First-principles data

Compound & Space group & Method & Remark & ω$_{max}$(Γ) [cm^-1] \\
\hline
As$_{3}$Ga$_{2}$In$_{4}$P$_{3}$ & Cm & PET-OMat-S (machine-learned potential) & without LO-TO splitting & 320 \\